{"compound": "substitutional F at the O site in amorphous In₂O₃", "system": "n-type limit (EF at the CBM), ½F₂ and ½O₂ reservoirs, O site with pre-defect bonds to In of 2.10, 2.18, 2.21 and 2.22 Å", "method": "DFT-r2SCAN", "remark": "a learned potential made the glass; not checked against measurements; one site in one model", "formation energy in charge state +1 [eV]": -1.58}
{"compound": "hydroxylated α-cristobalite SiO₂(101) with 4.9 single silanols per nm²", "system": "reaction O-SiPh(OMe)2* + H2O → O-Si(OH)(OMe)2* + C6H6 (co-reactant's ligand exchange; following O-H* + SiPh(OMe)3 → O-SiPh(OMe)2* + MeOH; the grafted Si is bonded to one O of the surface), 1.63 nm² simulation cell", "method": "r2SCAN+rVV10", "Bader partial charge of the reacting silicon atom at the transition state [e]": 3.26, "Bader partial charge of the reacting carbon atom at the transition state [e]": -0.61, "Bader partial charge of the reacting oxygen atom at the transition state [e]": -1.31, "Bader partial charge of the reacting hydrogen atom at the transition state [e]": 0.42}
{"compound": "amorphous Si₃N₄ surface with 4.3 NH₂ and 4.3 NH groups per nm²", "system": "Br atom (bonded to Si of the surface; accepting an H bond from N) of reacted HfBr4 (split into Br3Hf (on N) and Br (on Si)), areal coverage of 0.86 per square nanometer", "method": "PBEsol ΔSCF on r2SCAN+rVV10 geometries", "remark": "not checked against measurements; one small patch, and a learned potential made the glass; the surface is metastable, as it has a lower form; other products may be lower", "Br 3d5/2 BE shift (reference: Br attached to Hf in HfBr₄ vapor) [eV]": -2.77}
{"compound": "Si₀.₅Ge₀.₅(100)-2×1 capped with one H per dimer atom", "system": "etch step (*Ge)(*Si)SiF2 + HF(g) → (*Si)SiF3 + *GeH (HF breaking the Si-Ge back bond; once the site has reacted with 1 HF), site with one Si initially bonded to two F (1.60, 1.60 Å), one Si (2.35 Å) and one Ge (2.38 Å), cell area 1.22 nm²", "method": "transition-state theory on rev-vdW-DF2//r2SCAN+rVV10", "remark": "r2SCAN+rVV10 missed its lab check on barriers; one random arrangement of the alloy", "log10(rate/s⁻¹) per free site, from the gas at 1 Torr and 25 °C": -15.4, "log10(rate/s⁻¹) per free site, from the gas at 1 Torr and 250 °C": -7.5, "log10(rate/s⁻¹) per free site, from the gas at 1 Torr and 600 °C": -3.2, "lg(k/s⁻¹) at 25 °C, reactant already adsorbed": -8.3}
{"compound": "indium gallium oxide (amorphous, 3 In per 1 Ga)", "system": "O atom (bonded to 2 In and 1 Ga; 3.09 Å from the defect) at interstitial H (charge -1; as a hydroxyl; nearest metals In at 2.6 Å, In at 2.7 Å, In at 2.8 Å, In at 2.9 Å and In at 3.1 Å)", "method": "DFT-r2SCAN", "remark": "not checked against measurements; a learned potential made the glass; it may ionize in a larger cell; metals trap two of the electrons, and in HSE06 such forms are almost never as stable as charge +1; without the cell's charged background, about 0.2 eV higher per unit of positive charge; with the core hole its sign may differ", "initial-state contribution to the O 1s binding energy shift from the average over O atoms in the defect-free film [eV]": -0.30, "change in the atom's initial-state O 1s binding energy on introducing the defect [eV]": -0.13}
{"compound": "NH2 adsorbed on Ir(111) precovered with 3.9 NH per nm²", "system": "1.03 nm² cell", "method": "rev-vdW-DF2", "remark": "the layer has a lower arrangement that the search missed; the search may have missed a lower arrangement of the layer", "net adsorbate charge (Bader partitioning of the electron density) [e]": -0.23, "change in surface work function after adsorption [eV]": -0.46, "largest harmonic frequency of the adsorbed species [1/cm]": 3422}
{"compound": "InGaZnO4", "space_group": "P2/m", "system": "Hf on In's site next to interstitial O, Ga and Zn ordered in rows, charge +2, spin 1/2, on the In site with 6 O at a mean 2.19 Å, about Cs symmetry, nucleus: In with 6 O at 2.09 to 2.27 Å, 2.98 Å from the atom with the most spin, mean of 2 alike", "method": "DFT-HSE06", "CQ(¹¹⁵In) [MHz]": 181, "asymmetry parameter of the electric-field-gradient (EFG) tensor": 0.65, "net unpaired spin inside the atomic Voronoi polyhedron [electrons]": 0.005, "site-projected net spin of s character (PAW sphere) [electrons]": -0.002, "net p-electron spin within the atom's projector augmented-wave sphere [electrons]": 0.002, "d-orbital spin population in the atom's PAW sphere [electrons]": 0.006}
{"compound": "clean Si(001)-(2×1) surface with a nearby As atom in the nearest equivalent top site without a bond to the reaction site", "system": "reaction SiH2Cl2(g) → SiHCl2* + H* (dissociative adsorption) at the two atoms of one dimer (bare Si and bare Si), 2.36 nm² simulation cell", "method": "r2SCAN+rVV10", "ZPE correction to the activation barrier, relative to the adsorbed state [eV]": -0.01, "zero-point energy correction to the transition-state energy relative to the separated reactants [eV]": -0.01, "zero-point correction to E_ads before reaction [eV]": 0.00, "ZPE correction to the reaction energy, separated reactants → product [eV]": 0.02}